compound  symmetry  theory  interband ε2 (3 eV)  interband ε2 (5 eV)
hexagonal WRh₃ intermetallic  P6₃/mmc  r2SCAN meta-GGA  41  10